First-principles data

According to DFT (r2SCAN), a CuInP2S6-type monolayer of CuInP2Se6 (at -4% biaxial strain, uniform polarization reversal at fixed lattice) (remark: not checked against measurements) has a switching barrier of 23.45 meV per 10-atom cell.